{"formula": "TiGa2Sn2", "sg": "Pn-3m", "xc": "PET-MAD, harmonic, on a structure that the potential relaxed and DFT didn't", "lowest optical phonon at Γ (negative if imaginary) by a learned potential [cm⁻¹]": 63, "highest phonon at Γ without the LO shift by a learned potential [cm⁻¹]": 314, "lowest phonon among the waves that double the cell (negative if imaginary) by a learned potential [cm⁻¹]": 64, "most imaginary phonon (negative, or 0 if there is none) by a learned potential [cm⁻¹]": 0, "top of the phonon spectrum by a learned potential [cm⁻¹]": 328, "mean phonon frequency by a learned potential [cm⁻¹]": 153}
{"formula": "NiYLaS5", "sg": "C2/m, No. 12", "xc": "PET-OMat, harmonic, on a structure that the potential relaxed and DFT didn't", "lowest optical phonon at Γ (negative if imaginary) by a learned potential [cm⁻¹]": -29, "highest phonon at Γ without the LO shift by a learned potential [cm⁻¹]": 468, "lowest phonon among the waves that double the cell (negative if imaginary) by a learned potential [cm⁻¹]": -62, "most imaginary phonon (negative, or 0 if there is none) by a learned potential [cm⁻¹]": -62, "top of the phonon spectrum by a learned potential [cm⁻¹]": 470}
{"formula": "K4LiSn2N3", "sg": "C2/c", "xc": "PET-OMat, harmonic, on a structure that the potential relaxed and DFT didn't", "lowest optical phonon at Γ (negative if imaginary) by a learned potential [cm⁻¹]": -15, "highest phonon at Γ without the LO shift by a learned potential [cm⁻¹]": 1615, "lowest phonon among the waves that double the cell (negative if imaginary) by a learned potential [cm⁻¹]": -21, "top of the phonon spectrum by a learned potential [cm⁻¹]": 1615}
{"formula": "Ir2BiO7", "sg": "Imma, No. 74", "xc": "PET-OMat, harmonic, on a structure that the potential relaxed and DFT didn't", "lowest optical phonon at Γ (negative if imaginary) by a learned potential [cm⁻¹]": 51, "highest phonon at Γ without the LO shift by a learned potential [cm⁻¹]": 779, "lowest phonon among the waves that double the cell (negative if imaginary) by a learned potential [cm⁻¹]": 41, "most imaginary phonon (negative, or 0 if there is none) by a learned potential [cm⁻¹]": 0, "top of the phonon spectrum by a learned potential [cm⁻¹]": 794, "mean phonon frequency by a learned potential [cm⁻¹]": 344}
{"formula": "BeHg3S4", "sg": "Pmn21, No. 31", "xc": "PET-MAD, harmonic, on a structure that the potential relaxed and DFT didn't", "lowest optical phonon at Γ (negative if imaginary) by a learned potential [cm⁻¹]": 21, "highest phonon at Γ without the LO shift by a learned potential [cm⁻¹]": 527, "lowest phonon among the waves that double the cell (negative if imaginary) by a learned potential [cm⁻¹]": 16, "most imaginary phonon (negative, or 0 if there is none) by a learned potential [cm⁻¹]": 0, "top of the phonon spectrum by a learned potential [cm⁻¹]": 544, "mean phonon frequency by a learned potential [cm⁻¹]": 204}
{"formula": "SnSrC", "sg": "Cmcm, No. 63", "xc": "PET-MAD, harmonic, on a structure that the potential relaxed and DFT didn't", "lowest optical phonon at Γ (negative if imaginary) by a learned potential [cm⁻¹]": 19, "highest phonon at Γ without the LO shift by a learned potential [cm⁻¹]": 1282, "lowest phonon among the waves that double the cell (negative if imaginary) by a learned potential [cm⁻¹]": 10, "most imaginary phonon (negative, or 0 if there is none) by a learned potential [cm⁻¹]": 0, "top of the phonon spectrum by a learned potential [cm⁻¹]": 1357, "mean phonon frequency by a learned potential [cm⁻¹]": 337}